{"compound": "lithium nickel telluride LiNiTe2", "space_group": "R-3m", "method": "SevenNet-l3i5 (machine-learned potential)", "bulk elastic modulus [GPa]": 40}
{"compound": "ordered Ba0.5Sr0.5CdZn", "space_group": "P-3m1", "system": "using the BaSrAg2Zn2 cell parameters", "method": "r²SCAN+SOC", "remark": "doubtful", "electronic DOS in a window of about ±0.2 eV centered on the Fermi energy [states/eV per atom]": 0.772}
{"compound": "ordered Hf0.25Ti0.75N", "space_group": "Pm-3m", "method": "r²SCAN", "volume [A^3/atom]": 10.1}
{"compound": "Nb4Pt", "space_group": "I4/m", "method": "r²SCAN+SOC", "volume [A^3/atom]": 17.4}